Simulation summary

[LDA] Ga6Se5S, Bi substituting for Se (site 4 of 5) in a sheet, 1 in 15: theoretical widest gap near the Fermi level = 1.479 eV, theoretical gap between filled and empty levels = 0.000 eV